First-principles data

Task: estimate the SG4 result for Ti3Fe2Pd (space group P4/mmm) (+1% biaxial strain in the (001) plane).
Answer: atomic volume 13.5 A^3/atom

Q: What does PBEsol+SOC give for CaMn2As2 (space group #129) (remark: not the ground state; doubtful)?
A: The electronic density of states near the Fermi level (within about 0.2 eV) is 0.923 states/eV per atom.